DFT-r2SCAN predicts that hexagonal RuOF<sub>2</sub> in P6/mmm has a weighted surface energy γ̄ (Wulff shape) of 0.43 J m-2, a percentage of total facet area from the dominant form in the equilibrium morphology of 76 %, an ECS flatness of 1, a degree of elongation of the equilibrium particle shape of 2.17, an ECS sphericity of 0.85 and a formation energy at a particle size of 5 nm of -1.545 eV per atom. DFT-r2SCAN predicts that trigonal KAl<sub>3</sub>Si<sub>2</sub>F<sub>18</sub> in P-3m1 has a weighted surface energy γ̄ (Wulff shape) of 0.33 J m-2, a percentage of total facet area from the dominant form in the equilibrium morphology of 49 %, an ECS flatness of 2.51, a degree of elongation of the equilibrium particle shape of 1, an ECS sphericity of 0.80 and a formation energy at a particle size of 5 nm of -3.548 eV per atom. DFT-r2SCAN predicts that tetragonal VW<sub>11</sub>Pb in I4/mmm has a weighted surface energy γ̄ (Wulff shape) of 0.58 J m-2, a percentage of total facet area from the dominant form in the equilibrium morphology of 87 %, an ECS flatness of 12.77, a degree of elongation of the equilibrium particle shape of 1 and an ECS sphericity of 0.39. DFT-r2SCAN gives trigonal Ti<sub>2</sub>Zn<sub>2</sub>N in P-3m1 a weighted surface energy γ̄ (Wulff shape) of 1.51 J m-2, a percentage of total facet area from the dominant form in the equilibrium morphology of 46 %, an ECS flatness of 1.12, a degree of elongation of the equilibrium particle shape of 1, an ECS sphericity of 0.88 and a formation energy at a particle size of 5 nm of -0.766 eV per atom. DFT-PBEsol predicts that SrY3Si4 in Pmmn has a weighted surface energy γ̄ (Wulff shape) of 0.69 J m-2, a percentage of total facet area from the dominant form in the equilibrium morphology of 56 %, an ECS flatness of 2.54, a degree of elongation of the equilibrium particle shape of 1.25, an ECS sphericity of 0.75 and a formation energy at a particle size of 5 nm of -0.654 eV per atom. r2SCAN+U predicts that monoclinic Cr<sub>4</sub>Sb<sub>2</sub>O<sub>9</sub> in C2/c has a weighted surface energy γ̄ (Wulff shape) of 0.92 J m-2, a percentage of total facet area from the dominant form in the equilibrium morphology of 44 %, an ECS flatness of 1.79, a degree of elongation of the equilibrium particle shape of 1.06, an ECS sphericity of 0.84 and a formation energy at a particle size of 5 nm of -1.963 eV per atom. DFT-r2SCAN predicts that tetragonal Y<sub>7</sub>SnN<sub>7</sub> in P4/mmm has a weighted surface energy γ̄ (Wulff shape) of 0.55 J m-2, a percentage of total facet area from the dominant form in the equilibrium morphology of 65 %, an ECS flatness of 3.85, a degree of elongation of the equilibrium particle shape of 1, an ECS sphericity of 0.66 and a formation energy at a particle size of 5 nm of -1.656 eV per atom. DFT-r2SCAN predicts that rhombohedral Sc<sub>3</sub>B<sub>3</sub>NH in R-3m has a weighted surface energy γ̄ (Wulff shape) of 1.16 J m-2, a percentage of total facet area from the dominant form in the equilibrium morphology of 63 %, an ECS flatness of 3.77, a degree of elongation of the equilibrium particle shape of 1, an ECS sphericity of 0.69 and a formation energy at a particle size of 5 nm of -1.049 eV per atom.